Within r2SCAN+rVV10 on rev-vdW-DF2 geometries, an ordered monolayer of the thiol C18H38S (R-SH → RS* + ½ H2, R = octadecyl) on clean Ta-terminated θ-TaN(0001) (4.48 molecules per nm², 1 per cell) (remark: not checked against measurements) is found to have a work function Φ of the uncoated substrate of 5.25 eV. An ordered monolayer of the phosphonic acid C6H6F9O3P (R-PO(OH)2 → RPO3H* + ½ H2, R = 1H,1H,2H,2H-perfluorohexyl) on clean rhodium (111) surface (2.68 molecules per nm², 1 per cell) was studied in optB88-vdW on rev-vdW-DF2 geometries (remark: not checked against measurements; noisy by about 0.05 eV), where its work function Φ of the uncoated substrate equals 5.46 eV. An ordered monolayer of the phosphonic acid C8H19O3P (R-PO(OH)2 → RPO3* + H2, R = octyl) on bare Pt(111) (4.28 molecules per nm², 2 per cell) was studied in optB88-vdW on rev-vdW-DF2 geometries (remark: not checked against measurements; noisy by about 0.05 eV), where its work function Φ of the uncoated substrate equals 6.00 eV. An ordered monolayer of C6H6O (R-OH → RO* + ½ H2, R = phenyl) on bare TiN(100) (3.74 molecules per nm², 1 per cell) was studied in optB88-vdW on rev-vdW-DF2 geometries (remark: not checked against measurements; noisy by about 0.05 eV), where its work function Φ of the uncoated substrate equals 3.20 eV. Within optB88-vdW on rev-vdW-DF2 geometries, an ordered monolayer of the alcohol C4H10O (R-OH → RO* + H*, R = butyl, H* on a surface anion) on bare RuO2(110) (5.1 molecules per nm², 2 per cell) (remark: not checked against measurements; r2SCAN+rVV10's magnetism here may be an artefact; noisy by about 0.05 eV) is found to have a work function Φ of the uncoated substrate of 5.75 eV. An ordered monolayer of the carboxylic acid C12H24O3 (R-COOH → RCOO* + ½ H2, R = 11-hydroxyundecyl) on clean tantalum (110) surface (3.72 molecules per nm², 2 per cell) was studied in optB88-vdW on rev-vdW-DF2 geometries (remark: not checked against measurements; noisy by about 0.05 eV), where its work function Φ of the uncoated substrate equals 4.99 eV. An ordered monolayer of the phosphonic acid C18H39O3P (R-PO(OH)2 → RPO3H* + ½ H2, R = octadecyl) on bare Cu(110) (3.19 molecules per nm², 2 per cell) was studied in optB88-vdW on rev-vdW-DF2 geometries (remark: not checked against measurements; noisy by about 0.05 eV), where its work function Φ of the uncoated substrate equals 4.75 eV. Within optB88-vdW on rev-vdW-DF2 geometries, an ordered monolayer of the amine C6H7N (R-NH2 → RNH2*, R = phenyl) on clean nickel (111) surface (3.85 molecules per nm², 2 per cell) (remark: not checked against measurements; noisy by about 0.05 eV) is found to have a work function Φ of the uncoated substrate of 5.39 eV. Within optB88-vdW on rev-vdW-DF2 geometries, an ordered monolayer of the phosphonic acid C10H6F17O3P (R-PO(OH)2 → RPO3H* + ½ H2, R = 1H,1H,2H,2H-perfluorodecyl) on clean titanium (0001) surface (2.69 molecules per nm², 1 per cell) (remark: not checked against measurements; r2SCAN+rVV10's magnetism here may be an artefact; noisy by about 0.05 eV) is found to have a work function Φ of the uncoated substrate of 4.58 eV. An ordered monolayer of the phosphonic acid C8H19O3P (R-PO(OH)2 → RPO3H* + ½ H2, R = octyl) on bare Al(111) (4.15 molecules per nm², 2 per cell) was studied in rev-vdW-DF2 (remark: not checked against measurements), where its work function Φ of the uncoated substrate equals 4.23 eV. An ordered monolayer of the carboxylic acid C12H24O3 (R-COOH → RCOO* + ½ H2, R = 11-hydroxyundecyl) on bare Co(0001) (5.44 molecules per nm², 2 per cell) was studied in optB88-vdW on rev-vdW-DF2 geometries (remark: not checked against measurements; noisy by about 0.05 eV), where its work function Φ of the uncoated substrate equals 5.24 eV. Within optB88-vdW on rev-vdW-DF2 geometries, an ordered monolayer of the thiol C8H18S (R-SH → RS* + ½ H2, R = octyl) on bare tetragonal W2N(001), of the β-Mo2N type (3.64 molecules per nm², 2 per cell) (remark: not checked against measurements; noisy by about 0.05 eV) is found to have a work function Φ of the uncoated substrate of 4.23 eV. An ordered monolayer of the thiol C6HF5S (R-SH → RS* + ½ H2, R = pentafluorophenyl) on clean silver (111) surface (3.47 molecules per nm², 2 per cell) was studied in optB88-vdW on rev-vdW-DF2 geometries (remark: not checked against measurements; noisy by about 0.05 eV), where its work function Φ of the uncoated substrate equals 4.79 eV. Within BEEF-vdW on rev-vdW-DF2 geometries, an ordered monolayer of the alcohol C4H10O (R-OH → RO* + ½ H2, R = butyl) on clean iridium (111) surface (3.93 molecules per nm², 1 per cell) (remark: not checked against measurements) is found to have a work function Φ of the uncoated substrate of 5.71 eV. Within optB88-vdW on rev-vdW-DF2 geometries, an ordered monolayer of C6H6O (R-OH → RO* + ½ H2, R = phenyl) on bare Mo(110) (4.77 molecules per nm², 2 per cell) (remark: not checked against measurements; noisy by about 0.05 eV) is found to have a work function Φ of the uncoated substrate of 4.85 eV. Within BEEF-vdW on rev-vdW-DF2 geometries, an ordered monolayer of the amine C8H19N (R-NH2 → RNH2*, R = octyl) on clean gold (111) surface (5.49 molecules per nm², 2 per cell) (remark: not checked against measurements; without the herringbone reconstruction) is found to have a work function Φ of the uncoated substrate of 5.37 eV.